Relaxed structures from a DFT study of B on C's site next to S on C's site in C (Fd-3m)

They can include metastable forms, forms that only their symmetry keeps from distorting, and reference structures, such as a clean host or a free molecule. Many lattices were held, and may come from another functional. Learned potentials proposed many of the starting structures, and made any amorphous part.

A supercell with the defect (1 B, 214 C and 1 S atoms, charge -1), relaxed in r2SCAN:
216
Lattice="0 0 10.6793 0 -10.6793 0 10.6793 0 0" pbc="T T T"
C 4.005 -10.234 0.449
C 7.555 -10.247 0.433
C 5.785 -8.455 0.442
C 2.248 -8.438 0.449
C 9.358 -8.444 0.433
C 4.014 -6.671 0.447
C 7.566 -6.675 0.442
C 2.229 -4.888 0.448
C 5.781 -4.904 0.447
C 9.344 -4.894 0.449
C 0.444 -3.115 0.442
C 3.998 -3.119 0.448
C 7.548 -3.138 0.449
C 2.225 -1.334 0.442
C 0.48 -10.202 0.459
C 0.456 -6.657 0.451
C 9.312 -1.37 0.459
C 5.767 -1.345 0.451
C 6.672 -9.35 1.33
C 3.123 -9.339 1.341
C 10.245 -9.338 1.331
C 1.343 -7.556 1.338
C 4.9 -7.565 1.337
C 8.46 -7.562 1.33
C 3.118 -5.781 1.336
C 6.675 -5.79 1.337
C 10.239 -5.778 1.34
C 1.334 -4 1.336
C 4.892 -4.008 1.336
C 8.449 -4.013 1.341
C 3.11 -2.223 1.336
C 6.666 -2.233 1.338
C 10.221 -2.235 1.339
C 8.448 -0.455 1.331
C 1.345 -0.431 1.339
C 4.888 -0.449 1.34
C 2.232 -10.233 2.232
C 5.785 -10.238 2.225
C 9.345 -10.235 2.217
C 4.013 -8.454 2.228
C 7.57 -8.46 2.22
C 0.446 -8.446 2.227
C 2.23 -6.669 2.227
C 5.789 -6.679 2.226
C 9.348 -6.674 2.225
C 0.446 -4.889 2.228
C 4.005 -4.895 2.226
C 7.564 -4.902 2.228
C 2.22 -3.11 2.226
C 5.779 -3.12 2.227
C 9.343 -3.122 2.232
C 0.44 -1.33 2.221
C 3.999 -1.336 2.228
C 7.556 -1.335 2.227
C 1.335 -9.341 3.117
C 4.9 -9.346 3.116
C 8.458 -9.348 3.114
C 3.12 -7.562 3.115
C 6.681 -7.57 3.115
C 10.238 -7.562 3.118
C 1.337 -5.779 3.115
C 4.897 -5.787 3.115
C 8.456 -5.79 3.116
C 3.112 -4.002 3.114
C 6.672 -4.01 3.115
C 10.231 -4.003 3.119
C 1.328 -2.218 3.115
C 4.889 -2.227 3.115
C 8.451 -2.225 3.117
C 3.113 -0.442 3.119
C 6.672 -0.449 3.118
C 10.232 -0.442 3.114
C 0.442 -10.231 4.01
C 4.006 -10.235 4.001
C 7.567 -10.238 4.01
C 2.229 -8.45 4.002
C 5.793 -8.458 4.007
C 9.348 -8.457 4.01
C 0.449 -6.669 4.003
C 4.009 -6.674 4.005
C 7.569 -6.683 4.007
C 2.225 -4.89 4.004
C 5.784 -4.899 4.005
C 9.345 -4.896 4.001
C 0.441 -3.107 4.008
C 4 -3.115 4.004
C 7.56 -3.119 4.002
C 2.218 -1.331 4.008
C 5.779 -1.338 4.003
C 9.341 -1.332 4.009
C 6.68 -9.351 4.903
C 3.122 -9.341 4.889
C 10.237 -9.341 4.906
C 1.342 -7.557 4.891
C 4.902 -7.566 4.894
C 8.461 -7.57 4.903
C 3.118 -5.781 4.893
C 6.676 -5.792 4.894
C 10.237 -5.777 4.888
C 1.333 -3.997 4.893
C 4.891 -4.008 4.893
C 8.451 -4.012 4.889
C 3.107 -2.223 4.893
C 6.667 -2.232 4.891
C 10.227 -2.219 4.903
C 1.329 -0.438 4.903
C 4.887 -0.448 4.888
C 8.451 -0.447 4.906
C 2.236 -10.225 5.778
C 5.771 -10.244 5.776
C 9.343 -10.234 5.809
C 4.011 -8.452 5.78
C 7.575 -8.465 5.806
C 0.459 -8.44 5.781
C 2.233 -6.667 5.782
C 5.79 -6.68 5.785
C 9.354 -6.661 5.775
C 0.447 -4.888 5.779
C 4.005 -4.895 5.783
C 7.562 -4.901 5.781
C 2.22 -3.109 5.784
C 5.777 -3.122 5.782
C 9.335 -3.126 5.778
C 0.435 -1.325 5.805
C 3.999 -1.337 5.779
C 7.55 -1.349 5.781
C 8.474 -9.365 6.717
C 1.368 -9.322 6.663
C 4.893 -9.347 6.67
C 3.13 -7.554 6.67
C 6.681 -7.571 6.68
C 10.254 -7.526 6.658
C 1.346 -5.767 6.669
C 4.898 -5.788 6.673
C 8.457 -5.783 6.67
C 3.111 -4.001 6.672
C 6.664 -4.02 6.67
C 10.233 -4.008 6.668
C 8.432 -2.258 6.663
C 1.329 -2.218 6.678
C 4.878 -2.236 6.669
C 6.636 -0.465 6.658
C 3.118 -0.443 6.668
C 10.211 -0.422 6.72
C 7.5 -10.291 7.555
C 0.493 -10.182 7.562
C 4.004 -10.235 7.562
C 5.783 -8.46 7.564
C 2.254 -8.429 7.562
C 9.4 -8.39 7.555
C 4.014 -6.668 7.562
C 7.57 -6.672 7.564
C 0.472 -6.643 7.56
C 2.232 -4.885 7.561
C 5.779 -4.904 7.562
C 9.345 -4.894 7.562
C 0.436 -3.12 7.559
C 3.995 -3.121 7.561
C 7.539 -3.144 7.562
C 5.753 -1.362 7.56
C 9.292 -1.383 7.562
C 2.23 -1.326 7.559
C 10.435 -9.112 8.412
C 8.222 -0.646 8.413
C 6.656 -9.362 8.454
C 3.126 -9.335 8.454
C 4.898 -7.563 8.453
C 1.403 -7.496 8.46
C 8.472 -7.546 8.454
C 3.133 -5.767 8.455
C 6.673 -5.788 8.453
C 10.245 -5.771 8.452
C 1.337 -4.002 8.453
C 4.877 -4.023 8.455
C 8.445 -4.016 8.454
C 6.606 -2.293 8.46
C 3.112 -2.227 8.453
C 10.226 -2.243 8.451
C 4.881 -0.456 8.452
C 1.353 -0.437 8.451
S 9.364 -10.254 9.141
C 2.237 -10.223 9.347
C 5.769 -10.246 9.345
C 0.544 -8.351 9.348
C 4.012 -8.449 9.345
C 7.546 -8.436 9.331
C 5.781 -6.671 9.343
C 9.356 -6.659 9.345
C 2.264 -6.636 9.343
C 0.45 -4.886 9.345
C 4.007 -4.897 9.343
C 7.56 -4.902 9.345
C 5.746 -3.154 9.343
C 2.236 -3.125 9.345
C 9.333 -3.127 9.347
C 0.486 -1.376 9.312
C 7.461 -1.434 9.348
C 3.997 -1.34 9.345
C 1.371 -9.313 10.243
C 4.892 -9.347 10.235
C 8.4 -9.289 10.235
C 6.664 -7.553 10.226
C 3.133 -7.55 10.237
C 10.26 -7.532 10.233
C 1.347 -5.769 10.236
C 4.895 -5.785 10.234
C 8.457 -5.782 10.235
C 3.12 -4.009 10.233
C 6.66 -4.023 10.237
C 10.232 -4.005 10.236
C 8.423 -2.261 10.243
C 1.353 -2.243 10.221
C 4.879 -2.237 10.236
C 6.642 -0.471 10.233
C 3.115 -0.443 10.236
B 10.309 -0.52 10.275
